Computed values

Calculations on the Mn-Au compound MnAu2 [No. 139] with revPBE yield a DOS within ~0.2 eV of EF of 0.310 states/eV per atom, a Fermi-surface average of vF of 8.259 10⁵ m/s, an electron spin polarization in an energy window around EF of -0.58 % and a largest local spin magnetic moment μ_spin of 3.890 μB. Measurements on MnAu2 (I4/mmm) find an ordered moment of 3.04 μB (tetragonal, for Mn, 290 K).

With optB88-vdW, we obtain for LiRh2As (lithium rhodium arsenide) [No. 225] (at 12 GPa) a DOS within ~0.2 eV of EF of 0.539 states/eV per atom and a Fermi-surface average of vF of 2.925 10⁵ m/s.

Calculations on the Rh-Co-Al compound Rh3Co3Al2 [No. 187] with LDA yield a DOS within ~0.2 eV of EF of 1.212 states/eV per atom and a largest local spin magnetic moment μ_spin of 0.000 μB.

With LDA, we obtain for Sn2NbS3Se3 [No. 156] a DOS within ~0.2 eV of EF of 0.296 states/eV per atom.

With SCAN, we obtain for PbCaRu2O6 (lead calcium ruthenium oxide) [No. 121] a DOS within ~0.2 eV of EF of 0.461 states/eV per atom, an electron spin polarization in an energy window around EF of -50.87 % and a largest local spin magnetic moment μ_spin of 1.231 μB.

With PBEsol, we obtain for Ni2Ge (dinickel germanide) [No. 194] (on the lattice of Ni2Si) a DOS within ~0.2 eV of EF of 0.547 states/eV per atom and a largest local spin magnetic moment μ_spin of 0.000 μB.

With PBE, we obtain for CuFeSe2 (copper iron selenide) [No. 156] (-0.75% biaxial strain in the (0001) plane) a DOS within ~0.2 eV of EF of 1.032 states/eV per atom, a Fermi-surface average of vF of 2.013 10⁵ m/s, an electron spin polarization in an energy window around EF of -34.45 %, a largest local spin magnetic moment μ_spin of 3.131 μB, a strain-induced change in total energy of 0.559 meV/atom and a half-trace of the in-plane stress tensor (compression negative) of -0.549 GPa.

With LDA, we obtain for alpha-PdBi2 (started as C2/m) a DOS within ~0.2 eV of EF of 0.370 states/eV per atom.

With vdW-DF-cx, we obtain for SnNbS2Se2 [No. 156] a DOS within ~0.2 eV of EF of 0.418 states/eV per atom.

Calculations on CdSnO2 [P4/nmm] with PBE yield a DOS within ~0.2 eV of EF of 0.186 states/eV per atom.

With PBEsol, we obtain for Lu3Mn3Ga2Si (lutetium manganese gallium silicide) [No. 174] a DOS within ~0.2 eV of EF of 0.907 states/eV per atom, an electron spin polarization in an energy window around EF of -45.08 % and a largest local spin magnetic moment μ_spin of 2.540 μB.

With MS2, we obtain for Hf4CrN5 (hafnium chromium nitride) [No. 87] (-3% biaxial strain in the (001) plane, other dimensions held) (remark: doubtful: the cells may be in different spin or electronic states, so their differences needn't come from the stated change) a DOS within ~0.2 eV of EF of 0.345 states/eV per atom, an electron spin polarization in an energy window around EF of 8.61 % and a largest local spin magnetic moment μ_spin of 2.258 μB.

With PW91, we obtain for CaSrRu2O6 [Imm2] a DOS within ~0.2 eV of EF of 0.447 states/eV per atom, an electron spin polarization in an energy window around EF of -44.28 % and a largest local spin magnetic moment μ_spin of 1.284 μB.

Calculations on HgI (mercurous iodide) [No. 225] with WC yield a DOS within ~0.2 eV of EF of 0.616 states/eV per atom and a Fermi-surface average of vF of 6.643 10⁵ m/s.

Calculations on Ti2NbVSi4 (titanium niobium vanadium silicide) [No. 47] (+3% biaxial strain in the (001) plane) with PBE yield a DOS within ~0.2 eV of EF of 0.613 states/eV per atom, a strain-induced change in total energy of 12.70 meV/atom and a half-trace of the in-plane stress tensor (compression negative) of 4.609 GPa.

Calculations on the Au-In compound AuIn [No. 166] with PBEsol yield a DOS within ~0.2 eV of EF of 0.349 states/eV per atom and a total energy with respect to the Cm structure of -57.81 meV/atom.

With PBEsol, we obtain for SrCaCu2O4 [P4/mmm] (-3% biaxial strain in the (110) plane, other dimensions held) a DOS within ~0.2 eV of EF of 0.172 states/eV per atom and a half-trace of the in-plane stress tensor (compression negative) of -10.28 GPa.

With PBEsol, we obtain for TaGaAs (tantalum gallium arsenide) [No. 5] a DOS within ~0.2 eV of EF of 0.429 states/eV per atom.

With PBE, we obtain for the Ni-Cu-Al compound NiCuAl2 [No. 123] (+2% uniaxial strain along [001]) a DOS within ~0.2 eV of EF of 0.232 states/eV per atom, a Fermi-surface average of vF of 9.127 10⁵ m/s and a strain-induced change in total energy of 0.567 meV/atom.

With PBEsol, we obtain for LaRu2Ge2 (lanthanum ruthenium germanide) [No. 139] (+2% biaxial strain in the (110) plane, other dimensions held) a DOS within ~0.2 eV of EF of 0.471 states/eV per atom, a strain-induced change in total energy of 13.21 meV/atom and a half-trace of the in-plane stress tensor (compression negative) of 5.416 GPa.

Calculations on ZrHf3Si4 (zirconium hafnium silicide) [No. 6] (on the lattice of ZrTi3Si4) with PBEsol yield a DOS within ~0.2 eV of EF of 0.217 states/eV per atom.

Calculations on the Pt-Ag-Cu-Al compound PtAgCuAl [No. 47] (+1% uniaxial strain along [010]) with LDA yield a DOS within ~0.2 eV of EF of 0.364 states/eV per atom and a Fermi-surface average of vF of 7.257 10⁵ m/s.

With PBE+D3(BJ), we obtain for TaAsCl [No. 160] (+1.2% shear strain between [1-100] and [0001]) a DOS within ~0.2 eV of EF of 0.520 states/eV per atom, a Fermi-surface average of vF of 3.739 10⁵ m/s, a strain-induced change in total energy of 0.114 meV/atom and a shear component of the stress tensor of 0.160 GPa.

Calculations on Pb2Si3C3Sn2 [No. 160] with PBEsol yield a DOS within ~0.2 eV of EF of 0.222 states/eV per atom.

Calculations on HfPdSe4 (hafnium palladium selenide) [No. 10] (+3% biaxial strain in the (100) plane) with LDA (remark: doubtful) yield a DOS within ~0.2 eV of EF of 0.278 states/eV per atom.

With rev-vdW-DF2, we obtain for Sr2Pd2In [C2/c] a DOS within ~0.2 eV of EF of 0.422 states/eV per atom.

With PBE+SOC, we obtain for C15 CaPt2 [Fd-3m] (at 1.5 GPa) a DOS within ~0.2 eV of EF of 0.694 states/eV per atom.

Calculations on L10 ZnPt with RPBE yield a DOS within ~0.2 eV of EF of 0.227 states/eV per atom, a Fermi-surface average of vF of 11.20 10⁵ m/s, a Hill shear modulus of 60.66 GPa, a Hill-averaged Young's modulus of 161.7 GPa, a second-order elastic constant C11 of 271.3 GPa and a second-order elastic constant C12 of 86.75 GPa.

With r2SCAN, we obtain for NiCdIn8 [C222] a DOS within ~0.2 eV of EF of 0.408 states/eV per atom.

With PBE, we obtain for 3C-silver a DOS within ~0.2 eV of EF of 0.255 states/eV per atom and a Fermi-surface average of vF of 14.42 10⁵ m/s.

Calculations on L10 NiFe [P4/mmm] with RPBE yield a DOS within ~0.2 eV of EF of 0.656 states/eV per atom, a Fermi-surface average of vF of 4.743 10⁵ m/s, an electron spin polarization in an energy window around EF of -53.80 % and a largest local spin magnetic moment μ_spin of 2.716 μB. In experiments on Fe0.5Ni0.5 (alloy, Fm-3m), the ordered moment is 2.54 μB (single crystal, for Fe, 300 K, disordered, neutron scattering).

With RPBE, we obtain for PtPdCo4 [R-3m] a DOS within ~0.2 eV of EF of 1.101 states/eV per atom, an electron spin polarization in an energy window around EF of -66.33 % and a largest local spin magnetic moment μ_spin of 1.929 μB.